Calculated properties

formula  symmetry  case  method  remark  electron affinity [eV]
FeBi2HfO6  P21/c  (010) surface, 12.0 Å film  r²SCAN+rVV10  -  3.33
half-Heusler ScNiBi (110) surface  F-43m, cubic  4.4 Å thick film  DFT (r2SCAN)  -  3.39
Cd1 Ge2 O6 Sn1 (010) surface  C2/c, monoclinic  10.0 Å thick film  DFT (LDA)  -  4.32
Br4 Cs2 I2 Sn1 (100) surface  I4/mmm, tetragonal  11.9 Å thick film  hybrid DFT (HSE06)  -  4.80
Lu2 O7 Si2 (010) surface  P21/c, monoclinic  5.3 Å thick film  hybrid DFT (HSE06)  -  2.35
Cd3 Se2 Te3 Zn2 (100) surface  Imm2, orthorhombic  6.5 Å thick film  DFT (PBEsol)  -  3.92
Cl6 K2 Li1 Sc1 (100) surface  I4/m, tetragonal  10.3 Å thick film  DFT (r2SCAN)  -  3.62
Au1 Ba1 Sc1 Se3 (010) surface  P21/m, monoclinic  4.1 Å thick film  hybrid DFT (HSE06)  -  3.24
S6 Sn1 Ti1 Zr1  R3, rhombohedral  2D sheet, 1 layer thick  r²SCAN+D3(BJ)  doubtful  5.91
Ba2Ag2AsSb  P-6m2  (11-20) surface, 9.4 Å film  r²SCAN+D3(BJ)-ATM  -  2.81
SrTe2  I4/mcm  (100) surface, 6.9 Å film  PBEsol+D3  -  3.95
Li2O  -  (311) film, about 14 Å thick, with Cu for the outermost Li  HSEsol  -  1.02
As1 Ca2 N1 Zn1 (010) surface  P21/m, monoclinic  7.6 Å thick film  DFT (r2SCAN)  -  2.48
Ba2SrIn2As4  C2/m  (010) surface, 4.3 Å film  hybrid DFT (HSE06)  -  2.50
Ba1 Br3 Rb1 (100) surface  Pmmn, orthorhombic  9.8 Å thick film  DFT (PBEsol)  -  2.10
Ga1 Mg2 Mn1 N4 (010) surface  Pmn21, orthorhombic  11.4 Å thick film  DFT (r2SCAN)  -  3.14